* orthorhombic K2Li2ZrTe4 [C222, orthorhombic]: GGA-PBEsol orientationally averaged electronic relative permittivity ε_r,∞ 5.307, directionally averaged long-wavelength refractive index 2.304
* rhombohedral Na2CaPbCl6 [R3, rhombohedral]: LDA ΔH_f -2.1 eV atom⁻¹
* MgPb3SnTe5 [R3m]: LDA calculated E_gap 0.3 eV
* orthorhombic BaMgS2 [Pnma, orthorhombic]: GGA-PBEsol ΔH_f -1.8 eV atom⁻¹
* orthorhombic Mg2PSb3 [Cmc2_1, orthorhombic]: GGA-PBEsol (remark: without LO-TO splitting) highest Γ-point phonon frequency 326 cm^-1
* orthorhombic Hg4Se3Te [Pmm2, orthorhombic], keeping the Cd4Se3Te lattice: TASK calculated E_gap 0.0 eV
* tetragonal PbPO2Br [I4mm, tetragonal]: HSE calculated E_gap 1.5 eV
* orthorhombic Hf3ZrN4 [Pmm2, orthorhombic]: HSE density of electronic states g(E) within roughly 0.2 eV on either side of the Fermi level 0.183 states/eV per atom